Calculated properties

We ran B2GP-PLYP-D3(BJ)//ωB97X-D3(BJ) on the gas-phase dissociative ionization e⁻ + AlCl2(SMe) → AlCl2⁺ + SMe + 2 e⁻ (remark: not checked against measurements) and found that its thermodynamic threshold energy at 0 K is 11.56 eV.
We ran r²SCAN-D4//ωB97X-D3(BJ) on the gas-phase dissociative electron attachment e⁻ + BI2 → BI⁻ + I (remark: not checked against measurements) and found that its thermodynamic threshold energy at 0 K is 1.75 eV.
When the gas-phase ion-pair formation e⁻ + AcOMe → CH3OCO⁺ + CH3⁻ + e⁻ (parent molecule: methyl acetate) is calculated with B2GP-PLYP-D3(BJ)//ωB97X-D3(BJ) (remark: not checked against measurements), the thermodynamic threshold energy at 0 K is 11.28 eV.
We ran PBE0-D3(BJ)//ωB97X-D3(BJ) on the gas-phase dissociative ionization e⁻ + CH2(SiMe3)2 → CH2SiMe3⁺ (rearranged) + SiMe3 + 2 e⁻ (parent molecule: bis(trimethylsilyl)methane) (remark: not checked against measurements) and found that its thermodynamic threshold energy at 0 K is 10.18 eV.
We ran B2GP-PLYP-D3(BJ)//ωB97X-D3(BJ) on dissociative electron attachment to gas-phase CH2(SiCl3)2 yielding SiCl3CH2SiCl2⁻ + Cl (parent molecule: bis(trichlorosilyl)methane) (remark: not checked against measurements) and found that its thermodynamic threshold energy at 0 K is 2.05 eV.
We ran PBE0-D3(BJ)//ωB97X-D3(BJ) on dissociative electron attachment to gas-phase ZrOCl2 yielding O⁻ and ZrCl2 (remark: not checked against measurements) and found that its thermodynamic threshold energy at 0 K is 6.01 eV.
When the gas-phase dissociative ionization e⁻ + Ir(EtCp)(C2H4)2 → Ir(EtCp)(C2H4) + C2H4⁺ + 2 e⁻ is calculated with ωB97M-V//ωB97X-D3(BJ) (remark: not checked against measurements), the thermodynamic threshold energy at 0 K is 12.30 eV.
When the gas-phase dissociative electron attachment e⁻ + SiMe2Cl2 → SiMe2Cl⁻ + Cl is calculated with r²SCAN-D4//ωB97X-D3(BJ) (remark: not checked against measurements), the thermodynamic threshold energy at 0 K is 3.52 eV.
When the gas-phase dissociative ionization e⁻ + Si(iBu)F3 → Si(iBu)F2 + F⁺ + 2 e⁻ is calculated with ωB97M-V//ωB97X-D3(BJ) (remark: not checked against measurements), the thermodynamic threshold energy at 0 K is 24.50 eV.
We ran r²SCAN-D4//ωB97X-D3(BJ) on the gas-phase dissociative electron attachment e⁻ + TaO(OH)2 → TaO(OH)⁻ + OH (remark: not checked against measurements) and found that its thermodynamic threshold energy at 0 K is 4.45 eV.
When the gas-phase ion-pair formation e⁻ + SiFClBr → SiFBr⁺ + Cl⁻ + e⁻ is calculated with CCSD(T)//ωB97X-D3(BJ) (remark: not checked against measurements), the thermodynamic threshold energy at 0 K is 9.06 eV.
When the gas-phase dissociative ionization e⁻ + SiMe3(NHSiMe3) → SiMe3 + NHSiMe3⁺ (rearranged) + 2 e⁻ is calculated with r²SCAN-D4//ωB97X-D3(BJ) (remark: not checked against measurements), the thermodynamic threshold energy at 0 K is 10.40 eV.
When the gas-phase dissociative ionization e⁻ + n-C6H14 → nBu + C2H5⁺ + 2 e⁻ (parent molecule: hexane) is calculated with PBE0-D3(BJ)//ωB97X-D3(BJ), the thermodynamic threshold energy at 0 K is 11.74 eV.
We ran r²SCAN-D4//ωB97X-D3(BJ) on the gas-phase ion-pair formation e⁻ + MoCpCl(CO) → MoCp(CO)⁺ + Cl⁻ + e⁻ (remark: not checked against measurements) and found that its thermodynamic threshold energy at 0 K is 7.52 eV.
When the gas-phase DEA channel AlCl2(NiPr2) + e⁻ → AlCl2 + NiPr2⁻ is calculated with PBE0-D3(BJ)//ωB97X-D3(BJ) (remark: not checked against measurements), the thermodynamic threshold energy at 0 K is 3.09 eV.
We ran PBE0-D3(BJ)//ωB97X-D3(BJ) on the gas-phase dissociative ionization e⁻ + AsH2(OSiMe3) → AsH2⁺ + OSiMe3 + 2 e⁻ (remark: not checked against measurements) and found that its thermodynamic threshold energy at 0 K is 12.79 eV.
When electron-attachment-induced NCO loss from gas-phase LaCl2(NCO) giving LaCl2⁻ is calculated with B2GP-PLYP-D3(BJ)//ωB97X-D3(BJ) (remark: not checked against measurements), the thermodynamic threshold energy at 0 K is 4.04 eV.
We ran CCSD(T)//ωB97X-D3(BJ) on the gas-phase dissociative electron attachment e⁻ + CoCl2(OH2) → CoCl(OH2)⁻ (as loosely held pieces) + Cl (remark: not checked against measurements; a ground state's spin is unsure) and found that its thermodynamic threshold energy at 0 K is 3.16 eV.
We ran ωB97M-V//ωB97X-D3(BJ) on the gas-phase dipolar dissociation e⁻ + TeF → Te⁺ + F⁻ + e⁻ (remark: not checked against measurements) and found that its thermodynamic threshold energy at 0 K is 9.16 eV.
When the gas-phase dissociative electron attachment e⁻ + SiMe2(NCO) → SiMe(NCO)⁻ + CH3 is calculated with PBE0-D3(BJ)//ωB97X-D3(BJ) (remark: not checked against measurements), the thermodynamic threshold energy at 0 K is 1.58 eV.
We ran PBE0-D3(BJ)//ωB97X-D3(BJ) on the gas-phase dissociative ionization e⁻ + InMe2(OPh) → InMe(OPh) + CH3⁺ + 2 e⁻ (remark: not checked against measurements) and found that its thermodynamic threshold energy at 0 K is 12.56 eV.
When the gas-phase dissociative ionization e⁻ + Et2S2 → CH3CHSSCH2CH3⁺ + H + 2 e⁻ (parent molecule: diethyl disulfide) is calculated with ωB97M-V//ωB97X-D3(BJ) (remark: not checked against measurements), the thermodynamic threshold energy at 0 K is 10.41 eV.
When the gas-phase dissociative electron attachment e⁻ + Mo(OEt) → Mo⁻ + OEt is calculated with PBE0-D3(BJ)//ωB97X-D3(BJ) (remark: not checked against measurements; a structure keeps a stray imaginary mode), the thermodynamic threshold energy at 0 K is 2.51 eV.
We ran B2GP-PLYP-D3(BJ)//ωB97X-D3(BJ) on the reaction TiF2(NH2)(g) + e⁻ → TiF(NH2)⁺(g) + F⁻(g) + e⁻ (remark: not checked against measurements) and found that its thermodynamic threshold energy at 0 K is 10.15 eV.